Calculated properties

1. ordered CdS0.5Se0.25Te0.25 [P3m1]: HSE06 hybrid DFT calculated band gap 0.83 eV
2. ordered Ga0.5Al0.5N [Cm], +0.5% uniaxial deformation along [010]: DFT-LDA calculated band gap 3.10 eV